Computed values

La4AsP3 (space group Cmmm) was studied in r2SCAN+rVV10, where its stiffness coefficient c$_{44}$ equals 35.4 GPa, its stiffness coefficient c$_{55}$ equals 73.2 GPa and its stiffness coefficient c$_{66}$ equals 35.5 GPa.
Within r²SCAN, Sc$_2$MgHfAs$_4$ (space group P2/m) is found to have a stiffness coefficient c$_{46}$ of 15.4 GPa.
Within r²SCAN, Hf$_2$ZrN$_4$ (space group Cmcm) is found to have a stiffness coefficient c$_{11}$ of 602 GPa, a stiffness coefficient c$_{12}$ of 104 GPa, a stiffness coefficient c$_{13}$ of 108 GPa, a stiffness coefficient c$_{22}$ of 491 GPa, a stiffness coefficient c$_{23}$ of 169 GPa and a stiffness coefficient c$_{33}$ of 377 GPa.
K$_2$NiMo$_2$O$_8$ (space group Cmce) was studied in r2SCAN+U, where its stiffness coefficient c$_{11}$ equals 83.8 GPa, its stiffness coefficient c$_{12}$ equals 17.8 GPa, its stiffness coefficient c$_{13}$ equals 39.4 GPa, its stiffness coefficient c$_{22}$ equals 64.9 GPa, its stiffness coefficient c$_{23}$ equals 20.7 GPa and its stiffness coefficient c$_{33}$ equals 86.8 GPa.
BaCa2S3 (space group P-3m1) was studied in r2SCAN+rVV10, where its stiffness coefficient c$_{11}$ equals 97.1 GPa, its stiffness coefficient c$_{12}$ equals 30.2 GPa, its stiffness coefficient c$_{13}$ equals 37.9 GPa, its stiffness coefficient c$_{33}$ equals 99.4 GPa, its stiffness coefficient c$_{44}$ equals 44.9 GPa and its stiffness coefficient c$_{14}$ equals 11.0 GPa.
Within r²SCAN, SrPtGe (space group P2$_1$3) is found to have a stiffness coefficient c$_{11}$ of 97.1 GPa, a stiffness coefficient c$_{12}$ of 69.0 GPa and a stiffness coefficient c$_{44}$ of 30.3 GPa.
Within r²SCAN, ordered MnSb$_{0.75}$As$_{0.25}$ (space group P-6m2) is found to have a stiffness coefficient c$_{11}$ of 102 GPa, a stiffness coefficient c$_{12}$ of 48.7 GPa, a stiffness coefficient c$_{13}$ of 33.1 GPa, a stiffness coefficient c$_{33}$ of 69.5 GPa and a stiffness coefficient c$_{44}$ of 44.7 GPa.
Mg$_5$AgGa$_2$ (space group Pbam) was studied in r²SCAN, where its stiffness coefficient c$_{44}$ equals 26.9 GPa, its stiffness coefficient c$_{55}$ equals 25.1 GPa and its stiffness coefficient c$_{66}$ equals 7.4 GPa.
Within r²SCAN, CuCoZrS$_4$ (space group Imma) is found to have a stiffness coefficient c$_{44}$ of 44.0 GPa, a stiffness coefficient c$_{55}$ of 35.0 GPa and a stiffness coefficient c$_{66}$ of 33.0 GPa.
La$_2$MgCo$_2$ (space group Cmmm) was studied in r²SCAN, where its stiffness coefficient c$_{44}$ equals 20.4 GPa, its stiffness coefficient c$_{55}$ equals 26.4 GPa and its stiffness coefficient c$_{66}$ equals 30.5 GPa.
Gd$_3$In$_5$ (space group Cmcm) was studied in r²SCAN, where its stiffness coefficient c$_{44}$ equals 16.7 GPa, its stiffness coefficient c$_{55}$ equals 25.0 GPa and its stiffness coefficient c$_{66}$ equals 25.2 GPa.
Within r2SCAN+rVV10, MoNF$_3$ (space group P-1) is found to have a stiffness coefficient c$_{24}$ of 12.6 GPa, a stiffness coefficient c$_{25}$ of -2.6 GPa, a stiffness coefficient c$_{26}$ of 4.6 GPa, a stiffness coefficient c$_{34}$ of 4.7 GPa, a stiffness coefficient c$_{35}$ of -9.9 GPa and a stiffness coefficient c$_{36}$ of -1.6 GPa.
Within r2SCAN+rVV10, CsTmSiS₄ (space group P2₁2₁2₁) is found to have a stiffness coefficient c$_{11}$ of 63.9 GPa, a stiffness coefficient c$_{12}$ of 16.7 GPa, a stiffness coefficient c$_{13}$ of 10.7 GPa, a stiffness coefficient c$_{22}$ of 80.7 GPa, a stiffness coefficient c$_{23}$ of 11.7 GPa and a stiffness coefficient c$_{33}$ of 52.9 GPa.
In$_2$SnBi$_2$ (space group C2/m) was studied in r2SCAN+rVV10, where its stiffness coefficient c$_{46}$ equals 1.7 GPa.
Within r²SCAN, Sr$_2$LaY (space group P4mm) is found to have a stiffness coefficient c$_{11}$ of 37.2 GPa, a stiffness coefficient c$_{12}$ of 2.6 GPa, a stiffness coefficient c$_{13}$ of 15.8 GPa, a stiffness coefficient c$_{33}$ of 29.7 GPa, a stiffness coefficient c$_{44}$ of 13.9 GPa and a stiffness coefficient c$_{66}$ of 6.8 GPa.
Within r2SCAN+rVV10, C10H8CdCl2I2N2 (space group P21/c) is found to have a stiffness coefficient c$_{44}$ of 11.5 GPa, a stiffness coefficient c$_{55}$ of 3.3 GPa, a stiffness coefficient c$_{66}$ of 4.6 GPa, a stiffness coefficient c$_{15}$ of -0.3 GPa, a stiffness coefficient c$_{25}$ of -4.6 GPa and a stiffness coefficient c$_{35}$ of -2.6 GPa.
Within r²SCAN, Y$_3$NiSi$_3$ (space group C2/m) is found to have a stiffness coefficient c$_{11}$ of 184 GPa, a stiffness coefficient c$_{12}$ of 60.2 GPa, a stiffness coefficient c$_{13}$ of 38.5 GPa, a stiffness coefficient c$_{22}$ of 190 GPa, a stiffness coefficient c$_{23}$ of 64.4 GPa and a stiffness coefficient c$_{33}$ of 191 GPa.
Within r2SCAN+rVV10, C$_{10}$H$_{11}$BrClNO$_3$ (space group P2$_1$) is found to have a stiffness coefficient c$_{44}$ of 10.1 GPa, a stiffness coefficient c$_{55}$ of 9.3 GPa, a stiffness coefficient c$_{66}$ of 3.4 GPa, a stiffness coefficient c$_{15}$ of 0.4 GPa, a stiffness coefficient c$_{25}$ of -1.0 GPa and a stiffness coefficient c$_{35}$ of -9.6 GPa.
Within r2SCAN+U, BaTi$_3$(BO$_3$)$_4$ (space group C2) is found to have a stiffness coefficient c$_{44}$ of 31.2 GPa, a stiffness coefficient c$_{55}$ of 61.2 GPa, a stiffness coefficient c$_{66}$ of 84.6 GPa, a stiffness coefficient c$_{15}$ of -33.8 GPa, a stiffness coefficient c$_{25}$ of -11.3 GPa and a stiffness coefficient c$_{35}$ of -52.7 GPa.
Within r2SCAN+U, RbCrV$_2$O$_7$ (space group P2/c) is found to have a stiffness coefficient c$_{46}$ of -16.7 GPa.
Within r²SCAN, Mg$_5$Ag$_2$Ga$_2$ (space group C2/m) is found to have a stiffness coefficient c$_{46}$ of 5.3 GPa.
AgAl$_3$ (space group R-3m) was studied in r²SCAN, where its stiffness coefficient c$_{11}$ equals 143 GPa, its stiffness coefficient c$_{12}$ equals 64.3 GPa, its stiffness coefficient c$_{13}$ equals 77.8 GPa, its stiffness coefficient c$_{33}$ equals 154 GPa, its stiffness coefficient c$_{44}$ equals 43.4 GPa and its stiffness coefficient c$_{14}$ equals -12.2 GPa.
MnSc$_2$VO$_6$ (space group P1) was studied in r2SCAN+U, where its stiffness coefficient c$_{44}$ equals 72.6 GPa, its stiffness coefficient c$_{55}$ equals 69.3 GPa, its stiffness coefficient c$_{66}$ equals 78.1 GPa, its stiffness coefficient c$_{14}$ equals 12.7 GPa, its stiffness coefficient c$_{15}$ equals -10.5 GPa and its stiffness coefficient c$_{16}$ equals 4.6 GPa.
Within r²SCAN, Nb$_6$Mo$_5$Co (space group Immm) is found to have a stiffness coefficient c$_{44}$ of 66.4 GPa, a stiffness coefficient c$_{55}$ of 123 GPa and a stiffness coefficient c$_{66}$ of 67.0 GPa.